Computed values

orthorhombic CrB2O6 (Pnma) was studied in r²SCAN, where its volumetric mass density equals 2.46 g/cc, its decomposition energy (negative if stable) equals 40 meV/atom and its energy of cohesion equals 5.78 eV per atom. CaNiHf2O7 (Cmcm) was studied in r²SCAN+rVV10, where its volumetric mass density equals 7.87 g/cc and its energy of cohesion equals 6.70 eV per atom. Ga2W6N9 (P-62m) was studied in r²SCAN, where its volumetric mass density equals 10.47 g/cc, its decomposition energy (negative if stable) equals 125 meV/atom, its energy of cohesion equals 6.10 eV per atom and its N(E_F) equals 0.10 per eV per atom. Pr7Hf3H3Se15 (P63/m) was studied in r²SCAN, where its volumetric mass density equals 7.05 g/cc and its decomposition energy (negative if stable) equals 114 meV/atom.